Calculated properties

[TPSS] MgZnO2 (Cm), +1.2% uniaxial deformation along [010]: calculated band-gap energy = 1.9 eV [experiment: Mg0.5Zn0.5O (alloy): band gap = 4.5 eV (film)]